With WC, we obtain for MnRu intermetallic (P4/mmm, tetragonal) a density of states within about 0.4 eV of the Fermi level of 1.135 states/eV per atom and a largest spin moment on one atom of 1.557 μB.

With HSE12s, we obtain for Mg3Hf3NiPd5 intermetallic (Cmm2, orthorhombic) a density of states within about 0.4 eV of the Fermi level of 0.449 states/eV per atom.

With LDA, we obtain for W5Cu intermetallic (Cmmm, orthorhombic) a density of states within about 0.4 eV of the Fermi level of 0.869 states/eV per atom.

With HSE06, we obtain for Ca4La4IrRu (I4/mmm) a density of states within about 0.4 eV of the Fermi level of 0.727 states/eV per atom, a shear modulus (Hill average) of 18.98 GPa, a Young's modulus (Hill average) of 48.54 GPa, a highest zone-centre vibration of the computed cell of 209.9 cm⁻¹, a Poisson's ratio (Hill average) of 0.279 and a longitudinal speed of sound in a polycrystal of 3.683 km/s.

With LDA, we obtain for La3Bi6SbAs2 (C2/m, monoclinic) ((010) plane strained biaxially by +0.5%) a density of states within about 0.4 eV of the Fermi level of 0.562 states/eV per atom.

Calculations on Ba4CuAg7 intermetallic (Fmm2, orthorhombic) with HSEsol yield a density of states within about 0.4 eV of the Fermi level of 0.372 states/eV per atom and an energy of mixing from BaAg2 and BaCu2 in the P6/mmm structure of 3.217 meV/atom.

With LDA, we obtain for beta-Sn (I41/amd, tetragonal) a density of states within about 0.4 eV of the Fermi level of 0.499 states/eV per atom.

Calculations on Ca4La3YZn4 intermetallic (Cm, monoclinic) with vdW-DF3-opt2 yield a density of states within about 0.4 eV of the Fermi level of 1.028 states/eV per atom.